transition-state theory on rev-vdW-DF2//r2SCAN+rVV10 run on amorphous SiO2 after drying, with exposed, strained Si and a free OH coverage of 1.4 per nm², reaction SiHCl3 → SiCl3* + H*, 1.45 nm² supercell, gas pressure 10 Pa (remark: this method missed its lab check on sticking probabilities; one patch of a glass that a learned potential made; the product can fall back, so it assumes a further step that takes 1 s; the slab has a lower form) finished: lg(r_net / s⁻¹) per site, competing pathways excluded, T = 150 °C = -3.3, lg(r_net / s⁻¹) per site, competing pathways excluded, T = 250 °C = -2.8, lg(r_net / s⁻¹) per site, competing pathways excluded, T = 350 °C = -2.5, lg(r_net / s⁻¹) per site, competing pathways excluded, T = 450 °C = -3.5
transition-state theory on HSE06-D3(BJ)//r2SCAN+rVV10 run on a-Si3N4 surface bearing 4.3 NH2 groups and 4.3 NH groups per nm², reaction Ru(C6H6)(chd) → Ru(C6H6)* + chd (Ru(C6H6)(chd) = (benzene)(1,3-cyclohexadiene)ruthenium) at a full inhibitor layer of acetylacetone (enol) (bound by Hacac + NH2* → C5H7O2* + NH3; 3.4 per nm²), 1.16 nm² supercell, gas pressure 10 Pa (remark: not checked against measurements; a structure isn't fully relaxed; from a constrained structure, not a true saddle; its edge-sharing tetrahedra may be unusually reactive; one patch of a glass that a learned potential made; other bonds change too; the final products' energy is unknown; the slab has a lower form; with estimated vibrations) finished: lg(r_net / s⁻¹) per site, competing pathways excluded, T = 150 °C = -84.0, lg(r_net / s⁻¹) per site, competing pathways excluded, T = 250 °C = -68.1, lg(r_net / s⁻¹) per site, competing pathways excluded, T = 350 °C = -57.3
transition-state theory on optB88-vdW//r2SCAN+rVV10 run on bare W(110), reaction Mo(CO)6 → Mo(CO)5* + CO* at a full inhibitor layer of butylphosphonic acid (bound by BuPO3H2 → PC4H10O3* + ½ H2; 5.4 per nm²), less one molecule per cell,, 1.48 nm² cell, gas at 10 Pa (remark: not checked against measurements; a higher saddle may lie on the way; from a constrained structure, not a true saddle; other bonds change too; the inhibitors move aside, over an unknown barrier; the reference layer relaxed to a lower form; with estimated vibrations) finished: lg(r_net / s⁻¹) per site, competing pathways excluded, T = 150 °C = -29.8, lg(r_net / s⁻¹) per site, competing pathways excluded, T = 250 °C = -24.6, lg(r_net / s⁻¹) per site, competing pathways excluded, T = 350 °C = -21.0
transition-state theory on rev-vdW-DF2//r2SCAN+rVV10 run on amorphous Al2O3 with 7.2 OH per nm², reaction O-H* + HfCp(OMe)3 → O-Hf(C5H5)(OMe)2* + MeOH (HfCp(OMe)3 = (cyclopentadienyl)trimethoxohafnium), 1.11 nm² cell, gas at 10 Pa (remark: this method missed its lab check on sticking probabilities; a lower path may exist; one patch of a glass that a learned potential made; the slab has a lower form) finished: lg(r_net / s⁻¹) per site, competing pathways excluded, T = 150 °C = 4.1, lg(r_net / s⁻¹) per site, competing pathways excluded, T = 250 °C = 4.1, lg(r_net / s⁻¹) per site, competing pathways excluded, T = 350 °C = 3.9, lg(r_net / s⁻¹) per site, competing pathways excluded, T = 450 °C = 3.0